Computed values

Crystal & Case & Functional & Remark & Isotropic 73Ge hyperfine splitting constant of the atom bearing the most spin density, in the -1 charge state [MHz] \\
\hline
Ge dangling bond (backed by two Ge and one Si) with N in place of the Ge near the interface of SiO2 on relaxed Si0.25Ge0.75(001) & 0.5 Å into the Si0.25Ge0.75 from interface 2 & HSE06 hybrid DFT & one site in one model; this method missed its lab check & -286.1 \\